Calculated properties

crystal; symmetry; case; functional; remark; computed smallest direct gap [eV]; measured
MgAl2SnO6; No. 155; -; DFT (LDA); -; 1.699; -
AlBN2; R3m; +2% biaxial strain in the (0001) plane; GW (G0W0@PBE); -; 5.532; -
NaMgSb; No. 129; -; PBE+D2; -; 1.121; -
ZnTe; -; -; HSE06@PBE; -; 1.917; band gap = 2.25 eV (sphalerite, at Γ)
gamma-CuI; -; under biaxial strain of -2.25% in the (111) plane, other dimensions fixed; PBEsol+D3; -; 1.816; unstrained CuI (zincblende, F-43m): band gap = 3.1 eV
SnSSe; -; isolated sheet, biaxial in-plane strain ε = +2%; HSE06@PBE; -; 2.154; -
oldhamite (CaS); -; 1 GPa; DFT (LDA); -; 2.955; CaS (Fm-3m) at ambient pressure: smallest direct gap = 5.3 eV
cubic perovskite KPbBr3; -; -; WC; -; 1.547; -
InGaAl2N4; P-42m; -; PW91; -; 1.785; -
ordered MgS0.5Se0.5; No. 156; 1 GPa; r2SCAN+D3(BJ); -; 3.690; -
β-NaS; -; biaxially strained by +0.5% in the (0001) plane; HSE06@PBE; -; 2.383; -
GeBi2Sb2Te7; No. 164; -; LDA (VWN); -; 0.248; -
InGaAlN3; No. 8; under biaxial strain of -1.5% in the (001) plane, other dimensions fixed; PBE0@PBE; -; 3.257; -
wurtzite CuCl; P63mc; +1% biaxial strain in the (0001) plane; PBE+rVV10L; -; 0.445; unstrained CuCl (F-43m): band gap = 3.31 eV
AlNO4; No. 154; -; DFT-PBE; -; 5.470; -
TaNb2Bi3; No. 8; -; PBE0+D3(BJ); doubtful: the step to a band edge, which was taken from another method's bands, may not hold here; 0.565; -
Sn3S5Se; P3m1; at 1 GPa; HSE06@PBE; -; 1.945; -
ordered Na0.5Li0.5NbO3; No. 146; -; DFT-PBEsol; -; 3.215; -
W2MoO9; P4/mmm; -; DFT-HSE06; -; 1.509; -
pre-perovskite PbTiO3; No. 87; -; DFT-PBEsol; -; 2.205; -
zinc-blende CdS; -; +1.5% [111] uniaxial strain; DFT-HSE06; -; 1.812; unstrained CdS (zincblende, F-43m): band gap = 2.4 eV (300 K, direct)
K2NiF6; No. 225; -; revPBE; -; 1.548; -
SnWO5; No. 38; biaxially strained by -1% in the (010) plane; HSE03; -; 1.518; -
ordered In0.5Ga0.5P0.5As0.5; No. 156; 1 GPa; HSE06+D3(BJ); -; 0.731; -